Simulation summary

Formula & Space group & Functional & Result \\
\hline
La8Ir3Te4S & R-3m & r2SCAN+rVV10 & electrons per atom (filled shells, La 5d) 2.0; band centre from the Fermi level (filled shells, La 5d) -2.87 eV; electrons per atom (filled shells, La 4f) 0.2; band centre from the Fermi level (filled shells, La 4f) -2.34 eV; electrons per atom (filled shells, Ir 5d) 8.1; band centre from the Fermi level (filled shells, Ir 5d) -2.61 eV \\
PdPtIn2 & Fm-3m & r²SCAN & electrons per atom (filled shells, Pd 4d) 9.4; band centre from the Fermi level (filled shells, Pd 4d) -3.25 eV; electrons per atom (filled shells, Pt 5d) 9.1; band centre from the Fermi level (filled shells, Pt 5d) -3.53 eV; electrons per atom (filled shells, In 5s) 1.0; band centre from the Fermi level (filled shells, In 5s) -7.02 eV \\
Y2ZnS4 & Pnma & r²SCAN & electrons per atom (filled shells, Y 4d) 1.7; electrons per atom (filled shells, Zn 3d) 10; band centre from the valence band top (filled shells, Zn 3d) -5.87 eV; electrons per atom (filled shells, S 3p) 4.9; band centre from the valence band top (filled shells, S 3p) -1.77 eV \\
Na2BiInBr6 & R3 & r2SCAN+rVV10 & electrons per atom (filled shells, Br 4p) 5.5; band centre from the valence band top (filled shells, Br 4p) -2.44 eV \\
La5CuGa4 & P4/mmm & r²SCAN & electrons per atom (filled shells, La 5d) 2.2; band centre from the Fermi level (filled shells, La 5d) -1.83 eV; electrons per atom (filled shells, La 4f) 0.2; band centre from the Fermi level (filled shells, La 4f) -1.05 eV; electrons per atom (filled shells, Cu 3d) 9.7; band centre from the Fermi level (filled shells, Cu 3d) -2.87 eV \\
lanthanum oxysulphate & C2/c & r²SCAN & electrons per atom (filled shells, La 5d) 1.1; band centre from the valence band top (filled shells, La 5d) -1.87 eV; electrons per atom (filled shells, La 4f) 0.2; band centre from the valence band top (filled shells, La 4f) -0.91 eV; electrons per atom (filled shells, S 3p) 1.2; band centre from the valence band top (filled shells, S 3p) -6.68 eV \\
V3Fe5 & Im-3m & r²SCAN & electrons per atom (filled shells, V 3d) 3.9; band centre from the Fermi level (filled shells, V 3d) -2.56 eV; electrons per atom (filled shells, Fe 3d) 6.8; band centre from the Fermi level (filled shells, Fe 3d) -2.93 eV \\
MgAg4Sb & C2/m & r²SCAN & electrons per atom (filled shells, Ag 4d) 9.9; band centre from the Fermi level (filled shells, Ag 4d) -5.17 eV; electrons per atom (filled shells, Sb 5s) 1.9; band centre from the Fermi level (filled shells, Sb 5s) -9.58 eV; electrons per atom (filled shells, Sb 5p) 4.0; band centre from the Fermi level (filled shells, Sb 5p) -3.74 eV \\
MgPd2Bi & Fm-3m & r²SCAN & electrons per atom (filled shells, Pd 4d) 9.5; band centre from the Fermi level (filled shells, Pd 4d) -3.04 eV; electrons per atom (filled shells, Bi 6s) 1.8; band centre from the Fermi level (filled shells, Bi 6s) -11.28 eV; electrons per atom (filled shells, Bi 6p) 3.6; band centre from the Fermi level (filled shells, Bi 6p) -3.94 eV \\
bismuth manganese trioxide & Pnma & r2SCAN+U & electrons per atom (filled shells, Bi 6s) 1.8; band centre from the valence band top (filled shells, Bi 6s) -9.13 eV; electrons per atom (filled shells, Bi 6p) 1.3; band centre from the valence band top (filled shells, Bi 6p) -4.73 eV; electrons per atom (filled shells, Mn 3d) 4.9; band centre from the valence band top (filled shells, Mn 3d) -4.08 eV \\
K3Na3CrBr8 & C2/m & r2SCAN+U+rVV10 & electrons per atom (filled shells, K 3p) 6.0; band centre from the valence band top (filled shells, K 3p) -13.45 eV; electrons per atom (filled shells, Cr 3d) 4.6; band centre from the valence band top (filled shells, Cr 3d) -1.87 eV; electrons per atom (filled shells, Br 4p) 5.7; band centre from the valence band top (filled shells, Br 4p) -2.73 eV \\
Fr2ZrTe3O12 & R-3m & r²SCAN & electrons per atom (filled shells, Zr 4d) 1.8; band centre from the valence band top (filled shells, Zr 4d) -3.03 eV; electrons per atom (filled shells, Te 5s) 0.7; band centre from the valence band top (filled shells, Te 5s) -9.65 eV; electrons per atom (filled shells, Te 5p) 1.2; band centre from the valence band top (filled shells, Te 5p) -5.54 eV \\
KTlAgI3 & P21/m & r2SCAN+rVV10 & electrons per atom (filled shells, K 3p) 6.0; band centre from the valence band top (filled shells, K 3p) -12.69 eV; electrons per atom (filled shells, Tl 6s) 2.0; band centre from the valence band top (filled shells, Tl 6s) -3.79 eV; electrons per atom (filled shells, Tl 6p) 0.9; electrons per atom (filled shells, Ag 4d) 9.9 \\
Y3PdCu2 & P4/mmm & r²SCAN & electrons per atom (filled shells, Y 4d) 2.2; band centre from the Fermi level (filled shells, Y 4d) -2.11 eV; electrons per atom (filled shells, Pd 4d) 9.3; band centre from the Fermi level (filled shells, Pd 4d) -3.44 eV; electrons per atom (filled shells, Cu 3d) 9.7; band centre from the Fermi level (filled shells, Cu 3d) -3.14 eV \\
Ti5As3 & Pnma & r²SCAN & electrons per atom (filled shells, Ti 3d) 3.0; band centre from the Fermi level (filled shells, Ti 3d) -1.97 eV; electrons per atom (filled shells, As 4s) 1.5; band centre from the Fermi level (filled shells, As 4s) -12.19 eV; electrons per atom (filled shells, As 4p) 3.9; band centre from the Fermi level (filled shells, As 4p) -4.33 eV \\
K2MnCrCl6 & I4/m & r2SCAN+U+rVV10 & electrons per atom (filled shells, Cl 3p) 5.7; band centre from the valence band top (filled shells, Cl 3p) -3.46 eV \\